Formula, Space group, Case, Theory, Remark, Result
alpha-quartz SiO2, P3221, "F interstitial, total spin moment of 0 μB in the +1 charge state and 1 μB in the 0 charge state, with a metastable structure in the 0 charge state", HSE06 + one-dimensional multiphonon theory, "the same atoms are lower as another defect; a lower electronic state was found; such values missed their lab check badly, and real capture can be far faster", direct multiphonon capture cross-section at 300 K (hole capture at charge 0) 1.1e-19 cm²; direct multiphonon capture cross-section at 150 K (hole capture at charge 0) 2.4e-21 cm²; direct multiphonon capture cross-section at 450 K (hole capture at charge 0) 1.3e-18 cm²; direct multiphonon capture coefficient at 300 K (hole capture at charge 0) 6.3e-13 cm³/s; activation energy of the capture cross-section near 300 K (hole capture at charge 0) 0.17 eV
BN, F-43m, "missing B atom, total spin moment of 3 μB in the 0 charge state and 2 μB in the -1 charge state", DD-r²SCAN + one-dimensional multiphonon theory with HSE06 coupling, "from an extrapolated curve; other routes probably dominate; such values missed their lab check badly, and real capture can be far faster", direct multiphonon capture cross-section at 300 K (hole capture at charge -1) 1.4e-21 cm²
α-GaN, -, "Fe incorporated on the Ga sublattice next to Ge incorporated on the Ga sublattice, total spin moment of 5 μB in the +1 charge state and 4 μB in the 0 charge state", r²SCAN + one-dimensional multiphonon theory with HSE06 coupling, "other routes probably dominate; such values missed their lab check badly, and real capture can be far faster", direct multiphonon capture cross-section at 300 K (electron capture at charge +1) 9.1e-16 cm²; direct multiphonon capture cross-section at 300 K (hole capture at charge 0) 2.7e-24 cm²
ZnGaInO4, P2/m, "Al incorporated on the Ga sublattice next to a F interstitial, cation-ordered cell, M = 1 μB at charge 0, M = 0 μB at charge -1", DD-r²SCAN + one-dimensional multiphonon theory with HSE06 coupling, "the carrier changes its orbital on the way; from an extrapolated curve; near or past the s-wave limit, so it only shows fast capture; such values missed their lab check badly, and real capture can be far faster", direct multiphonon capture cross-section at 300 K (hole capture at charge -1) 5.7e-13 cm²
cassiterite (SnO2), -, "missing Sn atom, total spin moment of 1 μB in the -1 charge state and 2 μB in the -2 charge state, with a metastable structure in the -1 charge state", HSE06 + one-dimensional multiphonon theory, "may be a broken-symmetry spin state; one charge is never the lowest (negative U); the carrier changes its orbital on the way; from an extrapolated curve; other routes probably dominate; such values missed their lab check badly, and real capture can be far faster", direct multiphonon capture cross-section at 300 K (hole capture at charge -2) 4.1e-16 cm²; direct multiphonon capture cross-section at 150 K (hole capture at charge -2) 4.6e-16 cm²; direct multiphonon capture cross-section at 450 K (hole capture at charge -2) 4.7e-16 cm²; direct multiphonon capture coefficient at 300 K (hole capture at charge -2) 4.1e-09 cm³/s; activation energy of the capture cross-section near 300 K (hole capture at charge -2) 0.01 eV
monoclinic HfO2, -, "C incorporated on the O sublattice next to Sn incorporated on the Hf sublattice, on O bonded to 3 Hf at 2.08 Å on average, magnetization 1 μB per cell at charge +1 and 2 μB per cell at charge 0", HISS + one-dimensional multiphonon theory with HSE06 coupling, "one charge is never the lowest (negative U); the spin is unsure; one vibration describes it poorly; from an extrapolated curve; other routes probably dominate; such values missed their lab check badly, and real capture can be far faster", direct multiphonon capture cross-section at 300 K (electron capture at charge +1) 1.6e-20 cm²
cubic Y2O3, -, "N incorporated on the O sublattice, total spin moment of 2 μB in the +3 charge state and 1 μB in the +2 charge state", HISS + one-dimensional multiphonon theory with HSE06 coupling, "it has rearranged away from the named sites; one charge is never the lowest (negative U); the host also self-traps holes; the repulsion is overstated; such values missed their lab check badly, and real capture can be far faster", direct multiphonon capture cross-section at 300 K (hole capture at charge +2) 2.6e-22 cm²
HfZrO4, Pc, "Mg on Hf's site next to a vacancy of O, on the O site with 2 Hf + 1 Zr neighbours at a mean 2.11 Å, net spin 1 μB at charge +1 and 0 μB at charge 0", HSE06 + one-dimensional multiphonon theory, "one charge is never the lowest (negative U); the host also self-traps holes; from an extrapolated curve; such values missed their lab check badly, and real capture can be far faster", direct multiphonon capture cross-section at 300 K (hole capture at charge 0) 3.9e-15 cm²; direct multiphonon capture cross-section at 150 K (hole capture at charge 0) 3.6e-15 cm²; direct multiphonon capture cross-section at 450 K (hole capture at charge 0) 4.2e-15 cm²; direct multiphonon capture coefficient at 300 K (hole capture at charge 0) 2.9e-08 cm³/s; activation energy of the capture cross-section near 300 K (hole capture at charge 0) 0.01 eV